With r2SCAN with HSE06 band edges, we obtain for the Si (111)/TiSi interface, with segregated Y (remark: this method failed its lab check) an n-type SBH of 0.39 eV and a p-type SBH of 0.73 eV.